{"compound": "a-InGaZnO4 cooled at a rate of 3 × 10¹² K/s", "system": "Ga atom (bonded to 4 O; 3.52 Å from the defect) at an O vacancy holding two H (charge +2; as one H on metal and a hydroxyl; the missing O was bonded to 2 In and 1 Zn; nearest metals In at 2.1 Å, Zn at 2.1 Å, In at 2.2 Å, Ga at 2.9 Å and Zn at 3.4 Å)", "method": "LAK on r²SCAN geometries", "remark": "such values missed their lab check; a learned potential made the glass", "⁷¹Ga NMR quadrupolar coupling parameter C_Q [MHz]": 18.9}